non-crystalline HfO2 with 6.7 surface OH groups per square nanometer, reaction O-H* + HfCl4 → O-HfCl3* + HCl at a full inhibitor layer of FC6H4NH2 (bound by FC6H4NH2 + OH* → C6H5NF* + H2O; 3.3 per nm²), 1.19 nm² cell, gas at 10 Pa
functional: transition-state theory on HSE06-D3(BJ)//r2SCAN+rVV10
remark: not checked against measurements; from a constrained structure, not a true saddle; one patch of a glass that a learned potential made; the top may be a constrained point on the way into the layer; with estimated vibrations
log10(net TOF / s⁻¹) at 150 °C, without competing reactions: 4.0
log10(net TOF / s⁻¹) at 250 °C, without competing reactions: 3.5
log10(net TOF / s⁻¹) at 350 °C, without competing reactions: 3.0

bare (100) face of TiN, inhibitor layer of 2,2,6,6-tetramethyl-3,5-heptanedione (enol) (bound by Hthd → C11H19O2* + ½ H2), 1.78 nm² cell
functional: r2SCAN+rVV10
remark: this method missed its lab check on layers' densities and losses
reaction energy per additional molecule on increasing the coverage from 0 to 0.6 nm⁻²: -2.57 eV